Computed values

Calculations on magnesium scandium sulfide (MgSc2S4) (R-3m) (+5.4% shear strain between [11-20] and [1-100]) with rev-vdW-DF2 yield a conduction-band effective mass of 1.38 m_0.